1. C10H24Br2GeP2 in C2/c: r²SCAN with spin–orbit coupling valence spin splitting 0.00 meV, valence spin splitting coefficient α 0.00 eV Å, conduction spin splitting 0.00 meV, conduction spin splitting coefficient α 0.00 eV Å
2. CaYRhAg in P4mm: r2SCAN colour CIELAB (L*) 79, colour CIELAB (a*) 3, colour CIELAB (b*) 12, colour CIELAB (C*) 12
3. KCaScCl6 in P-31c: r²SCAN+rVV10 field gradient Vzz (K) -0.104 ×10²¹ V/m², field gradient's asymmetry (K) 0.00, quadrupole coupling size (K) 0.152 MHz, highest NQR line (K) 0.076 MHz, field gradient Vzz (Ca) 0.82 ×10²¹ V/m², field gradient's asymmetry (Ca) 0.00
4. calcium selenite (CaSeO3) in P2_1, No. 4: r²SCAN with spin–orbit coupling valence spin splitting 0.00 meV, conduction spin splitting 0.00 meV
5. LaSc2Pd3 in P4/mmm: r2SCAN states at the Fermi level per eV per atom of its element (La 5d) 1.34, states at the Fermi level per eV per atom of its element (La 4f) 0.15, states at the Fermi level per eV per atom of its element (Sc 3d) 0.79, states at the Fermi level per eV per atom of its element (Pd 4d) 0.17
6. Sc4HfRu in P4/mmm: r2SCAN states at the Fermi level per eV per atom of its element (Sc 3d) 0.78, states at the Fermi level per eV per atom of its element (Hf 5d) 1.06, states at the Fermi level per eV per atom of its element (Ru 4d) 0.099
7. calcium gallium vanadium oxide Ca2GaVO6 in P2_1/c, No. 14: r2SCAN volume 10.7 Å³ per atom
8. Ti3Rh12Sn intermetallic in P4/mmm, No. 123: r2SCAN plasma frequency 4.40 eV, rms Fermi velocity 3.56 ×10⁵ m/s, resistivity times mean free path 10.0 ×10⁻¹⁶ Ω m², lowest plasma frequency 3.40 eV, highest plasma frequency 4.82 eV, resistivity times mean free path along best axis 8.49 ×10⁻¹⁶ Ω m²
9. Ba6CuAu in P-31c: r2SCAN magnetisation 0.014 T, spin polarisation at Fermi level 16 %
10. Np2O2BrCl in P4mm, No. 99: r²SCAN+U mean Bader basin volume (Np) 19.4 Å³, mean Bader basin volume (O) 12.1 Å³, mean Bader basin volume (Br) 29.6 Å³, mean Bader basin volume (Cl) 25.9 Å³
11. Sc3Ni2Zn in P4/mmm: r2SCAN field gradient Vzz (Ni) 0.05 ×10²¹ V/m², field gradient's asymmetry (Ni) 0.00, quadrupole coupling size (Ni) 0.186 MHz, highest NQR line (Ni) 0.093 MHz, field gradient Vzz (Zn) 0.53 ×10²¹ V/m², field gradient's asymmetry (Zn) 0.00
12. Y4Mg3Pt2 in P2/m: r2SCAN absorption of a small sphere in water (400 to 700 nm) 23 μm²/μm³, absorption of a small sphere in water (700 to 1350 nm) 7.2 μm²/μm³
13. KNa(SH)2 in C2/m, No. 12: HSE06 computed band gap 4.33 eV
14. rubidium magnesium ruthenium chloride RbMgRuCl6 in P312, No. 149: r²SCAN+rVV10 formation energy -1.61 eV per atom
15. Tb2Ni2In intermetallic in P4/mbm, No. 127: r2SCAN mean Bader basin volume (Tb) 17.3 Å³, mean Bader basin volume (Ni) 19.0 Å³, mean Bader basin volume (In) 26.4 Å³
16. LaTaNbRu2 in I-4m2: r2SCAN volume 20.9 Å³ per atom
17. RuRhPt2 in Cm: r2SCAN plasma frequency 6.34 eV, rms Fermi velocity 4.61 ×10⁵ m/s, resistivity times mean free path 6.03 ×10⁻¹⁶ Ω m², lowest plasma frequency 4.03 eV, highest plasma frequency 7.36 eV, resistivity times mean free path along best axis 4.41 ×10⁻¹⁶ Ω m²
18. iron hafnium bromide FeHfBr6 in C2/c, No. 15: r²SCAN+U+rVV10 shifted to the HSE06 gap onset of direct absorption at 1 per μm 3.60 eV, computed onset above band gap 0.17 eV, onset of direct absorption at 10 per μm 4.03 eV, direct absorption at 589 nm 0.00 per μm, efficiency of an ideal solar cell 0.5 μm thick by direct absorption 0.8 %
19. Sr2PdPt2 intermetallic in C2/c, No. 15: r2SCAN states at the Fermi level 0.34 per eV per atom
20. Cu2Sb-type manganese aluminum germanide: r2SCAN electrons per atom (filled shells, Ge 4p) 3.1, band centre from the Fermi level (filled shells, Ge 4p) -4.05 eV
21. Sc3Hf intermetallic in Imm2, No. 44: r2SCAN sizes of spin moments (with spin-orbit coupling, Sc) 0.23 μB, net spin moment (with spin-orbit coupling) 1.26 μB per formula unit
22. zirconium silicide Zr5Si3 in I4/mcm, No. 140: r2SCAN unscreened plasma energy of free electrons 2.36 eV, least unscreened plasma energy over polarisations 2.08 eV, lowest plasmon 17.47 eV, sunlight absorbed by an opaque piece 46 %, daylight through a 10 nm film 26 %, width of hyperbolic range 0.00 eV
23. C7H8O5 in C2/c, No. 15: r²SCAN with spin–orbit coupling valence spin splitting 0.00 meV, valence spin splitting coefficient α 0.00 eV Å, conduction spin splitting 0.00 meV, conduction spin splitting coefficient α 0.00 eV Å
24. Bi2TeSeCl2 in P3m1, No. 156: r²SCAN+rVV10 mean Bader basin volume (Bi) 24.4 Å³, mean Bader basin volume (Te) 40.9 Å³, mean Bader basin volume (Se) 34.7 Å³, mean Bader basin volume (Cl) 31.7 Å³